Crystal  Symmetry  Case  Theory  Remark  Result
Ba2PbSn3O9  No. 123  +2% [100] uniaxial strain  DFT-PBEsol  -  theoretical band gap E_g 0.64 eV
HgZn3S4  Pm  at 1.5 GPa  DFT-PBEsol  -  unit-cell parameter a 6.332 Å; lattice parameter b 3.827 Å; unit-cell edge length c 6.688 Å; D_calc 5.380 g/cc; mean distance to the closest neighbouring atom 2.328 Å; shortest Zn–X distance (X in the first shell) 2.278 Å
In2GaAlO6  No. 146  -  vdW-DF-cx  doubtful: it includes the strain energy of another functional's geometry  E_f -2.21 eV atom⁻¹
GeTaCSn  No. 25  -  DFT-PBE  without LO-TO splitting  maximum zone-center phonon frequency (no LO-TO splitting) 581 cm-1